First-principles data

HSE06-D3//r2SCAN+rVV10 predicts that AlMe3 adsorbed on bare α-Al2O3(0001) (molecular adsorbate, areal density 0.73 nm⁻²) (remark: not checked against measurements; counts from the monomer, though the vapour can be largely dimers; at best metastable, as a reacted form is lower in r2SCAN+rVV10) has an adsorption energy (negative if bound) of -4.04 eV. HSE06-D3//r2SCAN+rVV10 gives iPrOH adsorbed on fluorinated monoclinic HfO2(-111), with 18.3 F per nm² (molecular adsorbate, areal density 0.76 nm⁻²) (remark: not checked against measurements; the surface is metastable, as it has a lower form; a bond of the surface opens) an adsorption energy (negative if bound) of -1.53 eV. RPA+rSE@PBEsol//r2SCAN+rVV10 gives BCl3 on β-Si3N4(0001) with surface coverages of 6.0 NH2/nm² and 6.0 NH/nm² (molecular adsorbate, areal density 0.67 nm⁻²) (remark: not checked against measurements) an adsorption energy (negative if bound) of -1.59 eV. rev-vdW-DF2 gives atomic fluorine adsorbed on tetragonal WSi2(112) with Si termination (remark: this method missed its lab check) an adsorption energy E_ads (negative = bound) of -5.66 eV and a formation energy ΔEf with respect to gaseous HF and H2 of -1.77 eV. RPBE//rev-vdW-DF2 predicts that PH3 adspecies on the Si termination of NiSi2(111) (remark: the same calculation in rev-vdW-DF2 missed its lab check) has an adsorption energy E_ads (negative = bound) of 0.05 eV. HSE06-D3//r2SCAN+rVV10 gives GeH4 on OH/H-terminated Si(100)-(2×1), one of each per dimer, with the OH groups all on one side of the dimer row (molecular adsorbate, areal density 0.85 nm⁻²) (remark: not checked against measurements) an adsorption energy (negative if bound) of -0.32 eV. RPBE-D3//r2SCAN+rVV10 gives AlCl3 adsorbate on 4H-SiC(0001) with a complete Si–OH termination layer (molecular adsorbate, areal density 1.02 nm⁻²) (remark: not checked against measurements; an idealized termination; counts from the monomer, though the vapour can be largely dimers) an adsorption energy (negative if bound) of -1.25 eV. ωB97M-V//r2SCAN+rVV10 gives H2O adsorbed on GaN(0001), with H on three in four of the top Ga atoms (coverage 0.95 per nm², intact) (remark: not checked against measurements; the slab has an unscreened polarization field) an adsorption energy (negative if bound) of -1.40 eV. optB88-vdW//rev-vdW-DF2 predicts that AlH3(N(CH3)3) adsorbed on Al-terminated θ-CuAl2(001) (remark: the same calculation in rev-vdW-DF2 missed its lab check) has an adsorption energy E_ads (negative = bound) of -1.72 eV and a formation energy relative to Al(s), CH4(g), NH3(g) and H2(g) of 0.66 eV. r2SCAN+rVV10 gives WF6/AlN(10-10), clean surface (molecular adsorbate, areal density 1.08 nm⁻²) (remark: not checked against measurements; partly dissociated, with a bond stretched by over 18%; at best metastable, as a reacted form is lower in r2SCAN+rVV10) an adsorption energy (negative if bound) of -4.04 eV. RPA+rSE@PBEsol//r2SCAN+rVV10 predicts that CH4 adsorbed on α-cristobalite SiO2(101) with 4.9 × 10¹⁴ single silanols per cm² (molecular adsorbate, areal density 0.61 nm⁻²) (remark: the same calculation in CCSD(T)-corrected RPA+rSE missed its lab check) has an adsorption energy (negative if bound) of -0.14 eV. r2SCAN+rVV10//rev-vdW-DF2 gives Ru(dmbd)(CO)3 adsorbed on Al-terminated RuAl(100) precovered with 4.3 C2H5 per nm² (1.61 nm² cell, dmbd: 2,3-dimethylbutadiene) (remark: the same calculation in rev-vdW-DF2 missed its lab check on clean surfaces) an adsorption energy E_ads (negative = bound) of -0.65 eV. RPBE-D3//r2SCAN+rVV10 predicts that AlMe3 adsorbed on hydroxylated β-Ga2O3(010), with 5.8 terminal OH and 5.8 bridging OH per nm² (coverage 0.73 per nm², intact) (remark: not checked against measurements; counts from the monomer, though the vapour can be largely dimers; at best metastable, as a reacted form is lower in r2SCAN+rVV10) has an adsorption energy (negative if bound) of -1.29 eV. RPA+rSE@PBEsol//r2SCAN+rVV10 predicts that SiH3(NMe2) adsorbed on a free monolayer of MoS2 (coverage 0.72 per nm², intact) (remark: not checked against measurements) has an adsorption energy (negative if bound) of -0.48 eV. vdW-DF2 gives Zr(NMe2)4 adsorbed on bare NiAl(110) (molecular adsorbate, areal density 1.08 nm⁻²) (remark: the same calculation in r2SCAN+rVV10 missed its lab check) an adsorption energy (negative if bound) of -1.48 eV. RPBE-D3//r2SCAN+rVV10 predicts that AlCl3 adsorbed at the bare (001) facet of anatase-phase TiO2 (molecular adsorbate, areal density 0.78 nm⁻²) (remark: not checked against measurements; partly dissociated, with a bond stretched by over 18%; the real surface's reconstruction is left out; counts from the monomer, though the vapour can be largely dimers; a bond of the surface opens) has an adsorption energy (negative if bound) of -3.70 eV. rev-vdW-DF2 predicts that SiMe3(OMe) adsorbed on TiN(111), with a full layer of O in the places of the next N, and H on one O in three (coverage 1.08 per nm², intact) (remark: not checked against measurements; an idealized termination) has an adsorption energy (negative if bound) of -0.83 eV. RPBE-D3//r2SCAN+rVV10 gives RuCp2 adsorbed on hydroxylated wurtzite ZnO(10-10), with 3.0 terminal OH, 3.0 bridging OH and 3.0 H2O per nm² (coverage 0.75 per nm², intact) (remark: not checked against measurements) an adsorption energy (negative if bound) of -0.70 eV. rev-vdW-DF2 predicts that atomic Br adsorbed on bare NiSi(010), in the setting Pnma, whose b is the shortest axis (surface concentration 0.89E14 cm-2) (remark: not checked against measurements; may include a relaxation of the slab itself; the thin slab distorts; the surface is metastable, as it has a lower form) has an adsorption energy (negative if bound) of -3.23 eV and an adsorption energy with respect to 1/2 Br2(g) of -1.99 eV. RPA@PBEsol//r2SCAN+rVV10 gives PH3 adsorbed on the hydrogen-terminated Si0.5Ge0.5(100) surface with a (2×1) dimer reconstruction and a single H on each dimer atom (molecular adsorbate, areal density 0.82 nm⁻²) (remark: not checked against measurements; one random arrangement of the alloy) an adsorption energy (negative if bound) of -0.19 eV. r2SCAN+rVV10 gives freestanding monolayer h-BN with adsorbed HBr (molecular adsorbate, areal density 0.74 nm⁻²) (remark: not checked against measurements) an adsorption energy (negative if bound) of -0.20 eV. r2SCAN+rVV10//rev-vdW-DF2 predicts that the SiCl2F2/TiSi2(021) adsorption system (C49 phase, Si outermost layer, axes ordered a < c < b) (remark: the same calculation in rev-vdW-DF2 missed its lab check) has an adsorption energy E_ads (negative = bound) of -0.31 eV and a ΔEf [HF(g)/SiH4(g)/HCl(g)/H2(g) reference] of -4.73 eV. r2SCAN+rVV10//rev-vdW-DF2 gives CH3CH(CH3)CH3 adsorbed on the Al/Co termination of CoAl(110) (remark: the same calculation in rev-vdW-DF2 missed its lab check; the slab's lower magnetic state isn't used) an adsorption energy E_ads (negative = bound) of -0.54 eV and a formation energy ΔEf with respect to gaseous CH4 and H2 of 1.61 eV. r2SCAN+rVV10//rev-vdW-DF2 predicts that SiBr3CH3 adsorbed on Si-terminated NbSi2(10-12) (remark: the same calculation in rev-vdW-DF2 missed its lab check) has an adsorption energy E_ads (negative = bound) of -0.50 eV and a ΔEf [CH4(g)/SiH4(g)/HBr(g)/H2(g) reference] of -2.86 eV. optB88-vdW//rev-vdW-DF2 predicts that adsorbed PtF5 on the Si-terminated (011) facet of PtSi (axes chosen so that b < a < c) (remark: the same calculation in rev-vdW-DF2 missed its lab check; some starts fell apart, so it may be short-lived) has an adsorption energy E_ads (negative = bound) of -6.52 eV and a formation energy, ΔE_form, using solid Pt, HF gas and H2 gas as references of 1.03 eV. RPBE-D3//r2SCAN+rVV10 gives F2 adsorbate on a free graphene layer (molecular adsorbate, areal density 0.77 nm⁻²) (remark: not checked against measurements; at best metastable, as a reacted form is lower in r2SCAN+rVV10) an adsorption energy (negative if bound) of -0.37 eV. r2SCAN+rVV10//rev-vdW-DF2 gives H2O adsorbed on Mo(110) already carrying 6.2 Br adatoms per square nanometre (1.12 nm² surface supercell) (remark: the same calculation in rev-vdW-DF2 missed its lab check on clean surfaces) an adsorption energy E_ads (negative = bound) of -0.79 eV and a coverage-induced change in adsorption energy from the clean surface (positive if weaker) of 0.01 eV. r2SCAN+rVV10 gives RuCp2 adsorbed on θ-TaN(0001), with a full layer of NH in the places of the next N (molecular adsorbate, areal density 1.12 nm⁻²) (remark: not checked against measurements; an idealized termination) an adsorption energy (negative if bound) of -0.64 eV. vdW-DF2 predicts that Si(nPr)Cl3 adsorbed on bare W(110) (molecular adsorbate, areal density 0.88 nm⁻²) (remark: the same calculation in r2SCAN+rVV10 missed its lab check; at best metastable, as a reacted form is lower in r2SCAN+rVV10) has an adsorption energy (negative if bound) of -0.55 eV. rev-vdW-DF2 predicts that SiHF3 adsorbed on the Si/Ti termination of Ti5Si3(0001) (remark: this method missed its lab check; the program warned about an electronic state) has an adsorption energy E_ads (negative = bound) of -1.89 eV and a reaction energy to form it from the gases HF, SiH4 and H2 of -5.80 eV. RPBE-D3//r2SCAN+rVV10 gives MeOH adsorbed on amorphous Si2N2O with 1.7 NH2, 3.4 OH and 3.4 NH per nm² (molecular adsorbate, areal density 0.85 nm⁻²) (remark: not checked against measurements; one small patch, and a learned potential made the glass; the surface is metastable, as it has a lower form) an adsorption energy (negative if bound) of -0.83 eV. r2SCAN+rVV10 predicts that HCHO adsorbed on the bare (111) facet of Cu (molecular adsorbate, areal density 1.14 nm⁻²) (remark: this method missed its lab check) has an adsorption energy (negative if bound) of -0.55 eV.